K (Im-3m): theory against experiment

Cohesive energy
- measured: 0.941 eV per atom (0 K)
- measured: 89.9 kJ/mol, or 0.932 eV per atom (0 K)
- measured: 0.934 eV per atom (0 K)
- measured: 89 kJ/mol, or 0.922 eV per atom
- calculated, r2SCAN+rVV10: 0.92 eV/atom
- calculated, DFT (r2SCAN): 0.85 eV/atom

Plasma energy
- measured: 3.9 eV
- measured: 3.84 eV (300 K, extrapolated from infrared, Drude fit from infrared)
- measured: 3.94 eV (from optical plasma edge, core polarisation neglected)
- calculated, optB88-vdW: 4.635 eV
- calculated, DFT (r2SCAN): 4.242 eV
- calculated, revPBE: 4.027 eV
- calculated, AM05: 4.168 eV
- calculated, RPBE: 4.62 eV
- calculated, DFT (PBE): 4.168 eV
- calculated, WC: 4.229 eV
- calculated, PBE+D3(BJ): 4.283 eV
- calculated, PBE+rVV10L: 4.286 eV
- calculated, optPBE-vdW: 4.224 eV
- calculated, PW91: 4.223 eV
- calculated, DFT (PBEsol): 4.231 eV
- calculated, r2SCAN+D4: 4.259 eV
- calculated, DFT-LDA: 4.236 eV

Density
- measured: 0.862 g/cm³ (at STP)
- measured: 0.86 g/cm³ (cubic, 293 K)
- calculated, r2SCAN+rVV10: 0.87 g/cm³
- calculated, DFT (PBEsol): 0.918 g/cm³
- calculated, DFT (PBE): 0.883 g/cm³
- calculated, DFT (r2SCAN): 0.85 g/cm³